First-principles data

We ran DFT-r2SCAN on an Al atom occupying a Sn lattice site (AlSn) in half-Heusler hafnium nickel tin (1/8 substitution) and found that its ΔE<sub>sub</sub> is 0.77 eV.

We ran DFT-r2SCAN on a Zr atom occupying a Hf lattice site (ZrHf) in HfTi<sub>2</sub>C<sub>3</sub> (P-3m1) (1/4 substitution) (remark: doubtful) and found that its ΔE<sub>sub</sub> is 0.34 eV.

When a Pb atom occupying a Hg lattice site (PbHg) in Mg<sub>2</sub>Hg (Pnma) (1/8 substitution) is calculated with PET-OMat-S (machine-learned potential), the ΔE<sub>sub</sub> is 0.54 eV.

When a Ge atom occupying an As lattice site (GeAs) in famatinite-type Cu<sub>3</sub>AsSe<sub>4</sub> (1/4 substitution) is calculated with DFT-PBE, the ΔE<sub>sub</sub> is -0.87 eV.

We ran SevenNet-0 (machine-learned potential) on a B atom occupying a C lattice site (BC) (site 2 of 2) in Zr<sub>5</sub>Al<sub>2</sub>C<sub>3</sub> (C2/m) (1/9 substitution) and found that its ΔE<sub>sub</sub> is 0.94 eV.

We ran DFT-PBE on a Nb atom occupying a Ti lattice site (NbTi) (next to 2 C and 4 N) in Ti<sub>2</sub>CN (P4/mmm) (1/16 substitution) and found that its ΔE<sub>sub</sub> is 1.11 eV.

When a Sb atom occupying a Ge lattice site (SbGe) (next to 1 Pb and 3 Si) in PbSiGe<sub>2</sub> (R3m) (1/14 substitution) is calculated with PET-OMat-S (machine-learned potential), the ΔE<sub>sub</sub> is 0.17 eV.

We ran PET-OMat-S (machine-learned potential) on a Cl atom occupying a S lattice site (ClS) in Cd<sub>4</sub>Se<sub>3</sub>S (P-43m) (1/4 substitution) and found that its ΔE<sub>sub</sub> is -0.36 eV.

When Y substituting for Th in ThSiO4 (I41/amd) (1 in 8) is calculated with DFT (LDA) (remark: doubtful: it includes the strain energy of another functional's geometry), the ΔE<sub>sub</sub> is 3.41 eV.

When a Bi atom occupying a Nb lattice site (BiNb) in HfNbN<sub>2</sub> (P-3m1) (1/8 substitution) is calculated with DFT (LDA), the ΔE<sub>sub</sub> is 6.52 eV.

We ran DFT (LDA) on a Hg atom occupying an Al lattice site (HgAl) in AlGaH<sub>6</sub> (Imma) (1/4 substitution) and found that its ΔE<sub>sub</sub> is 2.49 eV.

When a Bi atom occupying a Mo lattice site (BiMo) in a sheet of MoS<sub>2</sub> (molybdenum disulfide) (1/12 substitution) is calculated with DFT-PBE, the ΔE<sub>sub</sub> is 5.66 eV.

When I substituting for Se (next to 1 Mo and 2 W) in TaWMo2Se8 (Pmm2) (1 in 16) is calculated with rev-vdW-DF2, the ΔE<sub>sub</sub> is 1.07 eV.

When O substituting for N (next to 2 In and 4 Sc) in YSc2InN4 (P4/mmm) (1 in 16) is calculated with DFT-PBEsol (remark: doubtful), the ΔE<sub>sub</sub> is -2.86 eV.

We ran r2SCAN+SOC on Zr substituting for W (next to 1 Ge and 9 Si) in W3GeSi5 (Fmm2) (1 in 9) (remark: doubtful: it includes the strain energy of another functional's geometry) and found that its ΔE<sub>sub</sub> is 0.05 eV.

We ran DFT (LDA) on Br substituting for Se in SnWS3Se (P3m1) (1 in 4) (remark: doubtful: it includes the strain energy of another functional's geometry) and found that its ΔE<sub>sub</sub> is 0.38 eV.

When a Ge atom occupying a Ga lattice site (GeGa) in InGaS<sub>2</sub> (R3m) (1/7 substitution) is calculated with PBE+D3(BJ), the ΔE<sub>sub</sub> is 1.63 eV.

When a P atom occupying a Te lattice site (PTe) in Bi<sub>2</sub>TeI (R-3m) (1/8 substitution) is calculated with r2SCAN+D3(BJ), the ΔE<sub>sub</sub> is 0.99 eV.

When an In atom occupying an Al lattice site (InAl) in Ga<sub>3</sub>AlP<sub>3</sub>As (Amm2) (1/4 substitution) is calculated with PET-OMAD-S (machine-learned potential), the ΔE<sub>sub</sub> is 0.84 eV.

When I substituting for Se (next to 2 Ta and 1 Zr) in a sheet of HfZrTaSe6 (1 in 18) is calculated with DFT-r2SCAN (remark: doubtful: it includes the strain energy of another functional's geometry), the ΔE<sub>sub</sub> is 0.19 eV.

When Bi substituting for Sn in GeSi2C2Sn (I-4m2) (1 in 5) is calculated with AM05 (remark: doubtful: it includes the strain energy of another functional's geometry), the ΔE<sub>sub</sub> is 2.24 eV.

When a F atom occupying an O lattice site (FO) in SrPd<sub>3</sub>O<sub>4</sub> (Pm-3n) (1/16 substitution) is calculated with DFT-r2SCAN, the ΔE<sub>sub</sub> is -0.43 eV.

We ran DFT-PBE on a Sn atom occupying a Bi lattice site (SnBi) in Zr<sub>2</sub>Rh<sub>2</sub>BiSb (R3m) (1/4 substitution) and found that its ΔE<sub>sub</sub> is -0.01 eV.

When an In atom occupying a Ga lattice site (InGa) (site 1 of 3) in Ga<sub>5</sub>Al<sub>2</sub>Sb<sub>7</sub> (Imm2) (1/10 substitution) is calculated with DFT-PBEsol, the ΔE<sub>sub</sub> is 0.14 eV.